a-Al2O3 (7.2 F/nm²), surface F atom (bonded to Al; accepting an H bond from F; 0.4 Å above the adsorbate-free surface's top heavy atom) beside intact adsorbed HF, adsorption density 0.90 nm⁻² by PBEsol ΔSCF on r2SCAN+rVV10 geometries (remark: its lab check passed, but had no case like this; one small patch, and a learned potential made the glass; the surface is metastable, as it has a lower form; at best metastable, as a reacted form is lower; a bond of the surface opens) => core-level F 1s binding energy (from the vacuum level of the adsorbate-free surface, calibrated to one measured line) 692.59 eV